Computed values

Ge in Ia-3; vdW-DF; DOS within ~0.2 eV of E_F 0.223 states/eV per atom; Voigt–Reuss–Hill shear modulus 32.49 GPa; isotropic Young's modulus in the Voigt–Reuss–Hill (VRH) scheme 78.51 GPa; energy relative to the diamond cubic phase 154.0 meV per atom; vs measured: Ge (Fd-3m): shear modulus 53.82 GPa (298 K, quasi-isotropic), Young's modulus 131.6 GPa (isotropic aggregate from single-crystal data)
PdGe in P6_3/mmc; DFT (PBEsol); DOS within ~0.2 eV of E_F 0.555 states/eV per atom
AuAlPCl in R3m; DFT (PBE); DOS within ~0.2 eV of E_F 0.237 states/eV per atom; average Fermi velocity 4.572 10⁵ m/s
WVO4 in Cmmm, -1.2% axial strain in the [100] direction; DFT (PBE); DOS within ~0.2 eV of E_F 0.450 states/eV per atom; spin polarisation near the Fermi level 63.10 %; largest atomic spin magnetic moment 1.684 Bohr magnetons; strain energy 2.615 meV per atom; uniaxial stress (tension positive) -6.111 GPa
TaNi in Pm-3m, keeping the TaRu lattice; DFT-LDA; DOS within ~0.2 eV of E_F 1.441 states/eV per atom; average Fermi velocity 3.159 10⁵ m/s; largest atomic spin magnetic moment 0.000 Bohr magnetons
Co2NiCu in Cm; DFT-LDA; DOS within ~0.2 eV of E_F 1.188 states/eV per atom; average Fermi velocity 2.143 10⁵ m/s; spin polarisation near the Fermi level -67.08 %; largest atomic spin magnetic moment 1.451 Bohr magnetons
Pb2CoN2 in I4/mmm; TPSS (remark: not the ground state); DOS within ~0.2 eV of E_F 0.540 states/eV per atom; spin polarisation near the Fermi level -24.00 %; largest atomic spin magnetic moment 1.802 Bohr magnetons
ZrTa4C5 in R-3m, +2.4% axial strain in the [0001] direction; r2SCAN meta-GGA; DOS within ~0.2 eV of E_F 0.280 states/eV per atom; strain energy 9.216 meV per atom; uniaxial stress (tension positive) 10.73 GPa
Pt2BeGa in Fm-3m; DFT (PBEsol); DOS within ~0.2 eV of E_F 0.463 states/eV per atom; average Fermi velocity 7.130 10⁵ m/s
Ag2CuSn in Pmm2; PW91; DOS within ~0.2 eV of E_F 0.260 states/eV per atom
PtCuAl3 in P3m1; DFT (PBE); DOS within ~0.2 eV of E_F 0.200 states/eV per atom
Cu3Au-type AuAg3; DFT (PBEsol); DOS within ~0.2 eV of E_F 0.261 states/eV per atom; Voigt–Reuss–Hill shear modulus 35.77 GPa; isotropic Young's modulus in the Voigt–Reuss–Hill (VRH) scheme 98.48 GPa; C11 159.2 GPa; C12 119.8 GPa; C44 53.25 GPa
PdNi2 in P-3m1; r2SCAN meta-GGA; DOS within ~0.2 eV of E_F 1.195 states/eV per atom; average Fermi velocity 3.145 10⁵ m/s; spin polarisation near the Fermi level -73.94 %; largest atomic spin magnetic moment 0.925 Bohr magnetons
B3AlP2Sb2 in Amm2, [100]–[010] shear strain: +5.4%; LAK; DOS within ~0.2 eV of E_F 0.138 states/eV per atom
Ta3C2Si in P-3m1; DFT (PBE); DOS within ~0.2 eV of E_F 0.451 states/eV per atom
Ni2IrCuAl2 in P-4m2; DFT (PBE); DOS within ~0.2 eV of E_F 0.741 states/eV per atom